DFT results

Crystal  Space group  Functional  Remark  net spin moment [μB per atom]
LaHS  #194  r2SCAN  -  0.00
HgCaSi  #216  r2SCAN+rVV10  -  0.00
BiAg4Li8Sb3  #215  r2SCAN+rVV10  -  0.00
GaCr4  #166  r2SCAN  -  0.00
Au5Ni2BiO12  #8  r2SCAN+U  the magnetic order is undecided  0.10
Nb5YC6  #12  PBEsol  -  0.00
MoTi5B4C2N2  #166  r2SCAN  -  0.00
Cu4B4TeSe7  P1  HSE06  -  0.00
SnNbZr  #139  r2SCAN  -  0.00
AuYC  #12  r2SCAN  -  0.00
Pd2P3S  Pbcn  r2SCAN+rVV10  -  0.00
Pu2C3-type Y2C3  -  r2SCAN  -  0.00
NbBa2TlO6  #87  HSE06  -  0.00
BeTi3C3  #194  PBEsol  -  0.00
GaCd2AgPo4  #31  r2SCAN  -  0.00
Cr9O14  #155  r2SCAN+U  -  0.00